{"formula": "Sr4PtAs2", "sg": "I-42d", "xc": "r2SCAN+rVV10", "average volume per atom [Å³/atom]": 29}
{"formula": "cubic Re2WTi(211) surface", "sg": "Fm-3m", "xc": "r2SCAN meta-GGA", "surface energy γ [J/m2]": 3.7}
{"formula": "monoclinic InCs3Sb2", "sg": "C2/m", "case": "without spin polarization", "xc": "r2SCAN+rVV10", "average volume per atom [Å³/atom]": 44}
{"formula": "orthorhombic Nb2Ni4O9", "sg": "Pnna", "xc": "Meep, on r2SCAN+U with the gap of HSE06", "wire-grid polarizer extinction ratio at 193 nm [dB]": 37.9, "wire grid polarizer transmission (193 nm) [%]": 26}
{"formula": "orthorhombic BeSiSb2", "sg": "Pna2_1", "xc": "r2SCAN meta-GGA", "E_f [eV per atom]": 0.0}
{"formula": "NiMnO3", "sg": "Pnma", "case": "(010) surface", "xc": "r2SCAN+U", "remark": "perhaps lowered by a distortion", "surface energy γ [J/m2]": 1.0}
{"formula": "thortveitite (scandium disilicate)", "sg": "C2/m", "case": "carriers: holes", "xc": "PBEsol, with the gap widened to HSE06's", "ε_∞ (scissor-corrected to the HSE06 gap)": 3.1, "ε_static (E_g widened to the HSE06 value)": 10.2}
{"formula": "rhombohedral TaZrPbTlO6(01-15) surface", "sg": "R3m", "xc": "r2SCAN meta-GGA", "surface energy γ [J/m2]": 0.8}
{"formula": "tetragonal bismuth pyrotitanate", "sg": "I-42d", "xc": "DD-r2SCANH with spin-orbit coupling", "E_g^dir − E_g (DD-r2SCANH) [eV]": 0.05}
{"formula": "KTmMo2O8", "sg": "Pbcn", "xc": "HSE06 hybrid DFT", "E_f [eV per atom]": -2.5}
{"formula": "LiSbO3", "sg": "Pnna", "xc": "r2SCAN meta-GGA", "Fröhlich coupling constant for electrons": 1.91, "large electron polaron binding energy [meV]": 134.9, "electron large-polaron effective mass [mₑ]": 0.626, "hole Fröhlich coupling constant α": 4.99, "large-polaron binding energy E_p (holes) [meV]": 369.3, "average LO phonon energy [meV]": 69}
{"formula": "orthorhombic Cr2WNd3B12(111) surface", "sg": "Cmmm", "xc": "r2SCAN meta-GGA", "surface energy γ [J/m2]": 2.6}